We ran DFT-LDA on a neutral Ti vacancy (next to 3 C and 3 N) in Hf2Ti2CN3 (space group R3m) (32-atom cell, from the pure elements) (remark: doubtful: it includes the strain energy of another functional's geometry) and found that its defect formation energy is 6.13 eV.
When a neutral V_Ta center in TaMoSe4 (space group P-6m2, no. 187) (vs. pure elements, 24 atoms/cell) is calculated with PBE+D3(BJ), the defect formation energy is 3.99 eV.
We ran DFT-LDA on a neutral O_i center in GaAlO3 (space group R-3, no. 148) (vs. pure elements, 40 atoms/cell) (remark: doubtful: it includes the strain energy of another functional's geometry) and found that its defect formation energy is 2.72 eV.
We ran r2SCAN meta-GGA on a neutral S_Te center in Ge3SSeTe (space group P3m1, no. 156) (vs. pure elements, 24 atoms/cell) (remark: doubtful: it includes the strain energy of another functional's geometry) and found that its defect formation energy is -0.50 eV.